Calculated properties

Compound; Space group; Theory; Result
CsAs3O8; C2/c, monoclinic; r2SCAN; "r.m.s. amplitude of vibration of cesium parallel to the a axis at 298 K 0.150 angstrom; rms displacement of Cs along the b axis at 298 K 0.160 angstrom; Cs c-axis RMS displacement at 298 K 0.136 angstrom; r.m.s. amplitude of vibration of arsenic parallel to the a axis at 298 K 0.075 angstrom; rms displacement of As along the b axis at 298 K 0.071 angstrom; As c-axis RMS displacement at 298 K 0.070 angstrom"
Sr3Rh2O6; R-3c; r2SCAN; "average phonon frequency of the Sr atoms 144 cm^-1; average phonon frequency of the Rh atoms 222 cm^-1; average phonon frequency of the O atoms 395 cm^-1"